Crystal, Symmetry, Theory, Result, experiment
TlCaInCl6 (thallium calcium indium chloride), P-31c, r²SCAN+rVV10 shifted to the HSE06 gap, zero-frequency electronic refractive index 1.78; electronic dielectric constant 3.17; optical constant n at 589 nm 1.82; long-wavelength birefringence 0.005; Δn at 589 nm 0.005; νd 29, -
K2SeI2Br4, I4/m, r²SCAN+rVV10 shifted to the HSE06 gap, zero-frequency electronic refractive index 2.46; electronic dielectric constant 6.07; optical constant n at 589 nm 2.93; long-wavelength birefringence 0.320; Δn at 589 nm 0.742; lowest photon energy with direct absorption coefficient α_dir ≥ 1 μm⁻¹ 2.44 eV, -
C6H4N2S4, P21/c, r²SCAN+rVV10 shifted to the HSE06 gap, zero-frequency electronic refractive index 2.08; electronic dielectric constant 4.32; optical constant n at 589 nm 2.24; long-wavelength birefringence 0.645; Δn at 589 nm 0.866; νd 6.1, -
HgRhF6, R-3, r²SCAN shifted to the HSE06 gap, zero-frequency electronic refractive index 1.83; electronic dielectric constant 3.36; optical constant n at 589 nm 1.99; long-wavelength birefringence 0.059; Δn at 589 nm 0.241; lowest photon energy with direct absorption coefficient α_dir ≥ 1 μm⁻¹ 2.17 eV, -
silicon(IV) oxide (SiO2), Cm, r²SCAN shifted to the HSE06 gap, zero-frequency electronic refractive index 1.37; electronic dielectric constant 1.89; optical constant n at 589 nm 1.38; long-wavelength birefringence 0.001; Δn at 589 nm 0.001; νd 87, "SiO2 (quartz (amethyst), P3121): size of the birefringence = 0.009 (single crystal); SiO2 (α-cristobalite): refractive index = 1.484 (single value); SiO2 (α-quartz, P3121): electronic permittivity = 2.4"
SnCs2OS2, C2/m, r²SCAN+rVV10 shifted to the HSE06 gap, zero-frequency electronic refractive index 1.88; electronic dielectric constant 3.52; optical constant n at 589 nm 1.94; long-wavelength birefringence 0.214; Δn at 589 nm 0.252; νd 20, -
KNaPuCl6, P-31c, r²SCAN+rVV10 shifted to the HSE06 gap, zero-frequency electronic refractive index 1.68; electronic dielectric constant 2.81; optical constant n at 589 nm 1.71; long-wavelength birefringence 0.039; Δn at 589 nm 0.048; νd 25, -
(NH4)2MoO4, C2/m, r²SCAN+rVV10 shifted to the HSE06 gap, zero-frequency electronic refractive index 1.75; electronic dielectric constant 3.05; optical constant n at 589 nm 1.78; long-wavelength birefringence 0.020; Δn at 589 nm 0.020; νd 36, -
NbSrAsO6, P312, r²SCAN shifted to the HSE06 gap, zero-frequency electronic refractive index 1.94; electronic dielectric constant 3.75; optical constant n at 589 nm 1.98; long-wavelength birefringence 0.132; Δn at 589 nm 0.147; νd 31, -
alpha-PbO2-type tin(IV) oxide, Pbcn, r²SCAN shifted to the HSE06 gap, zero-frequency electronic refractive index 1.96; electronic dielectric constant 3.83; optical constant n at 589 nm 2.00; long-wavelength birefringence 0.036; Δn at 589 nm 0.032; νd 28, "SnO2 (cassiterite, P42/mnm): size of the birefringence = 0.1 (single crystal, at 589 nm, natural mineral); SnO2 (rutile, P42/mnm): refractive index = 2 (approximate), electronic permittivity = 4"
NiLi2Na2TeO6, C2, r²SCAN+U shifted to the HSE06 gap, zero-frequency electronic refractive index 1.79; electronic dielectric constant 3.21; optical constant n at 589 nm 1.82; long-wavelength birefringence 0.041; Δn at 589 nm 0.047; νd 40, -
BaTeF, C2/m, r²SCAN+rVV10 shifted to the HSE06 gap, zero-frequency electronic refractive index 2.18; electronic dielectric constant 4.77; optical constant n at 589 nm 2.31; long-wavelength birefringence 0.302; Δn at 589 nm 0.353; lowest photon energy with direct absorption coefficient α_dir ≥ 1 μm⁻¹ 2.56 eV, -
Na2GaRhO4 (sodium gallium rhodium oxide), P2/m, r²SCAN shifted to the HSE06 gap, zero-frequency electronic refractive index 2.02; electronic dielectric constant 4.09; optical constant n at 589 nm 2.07; long-wavelength birefringence 0.185; Δn at 589 nm 0.211; νd 26, -
Sr5Ga6O14 (strontium gallium oxide), P21/c, r²SCAN shifted to the HSE06 gap, zero-frequency electronic refractive index 1.76; electronic dielectric constant 3.11; optical constant n at 589 nm 1.79; long-wavelength birefringence 0.025; Δn at 589 nm 0.025; νd 43, -
BiCaO2At, I4mm, r²SCAN shifted to the HSE06 gap, zero-frequency electronic refractive index 2.38; electronic dielectric constant 5.65; optical constant n at 589 nm 2.58; long-wavelength birefringence 0.171; Δn at 589 nm 0.277; lowest photon energy with direct absorption coefficient α_dir ≥ 1 μm⁻¹ 2.34 eV, -
lawsonite (CaAl2Si2O7(OH)2·H2O), Pnma, r²SCAN shifted to the HSE06 gap, zero-frequency electronic refractive index 1.64; electronic dielectric constant 2.70; optical constant n at 589 nm 1.65; long-wavelength birefringence 0.025; Δn at 589 nm 0.026; νd 83, "CaAl2Si2O7(OH)2(H2O) (lawsonite, Cmcm): size of the birefringence = 0.02 (at 589 nm, gamma minus alpha)"